DFT results

With DFT (LDA), we obtain for SnPtS$_{2}$Te$_{2}$ (P3m1) a calculated band-gap energy of 0.00 eV.
Calculations on Ba$_{2}$ZrSnO$_{6}$ (R$\bar{3}$) with DFT (PBEsol) yield a maximum zone-centre phonon frequency ω$_{max}$ of the modelled cell of 770.0 1/cm and an excess enthalpy over a mechanical mixture of R$\bar{3}$c BaSnO$_{3}$ and R$\bar{3}$c BaZrO$_{3}$ of -28.27 meV atom⁻¹.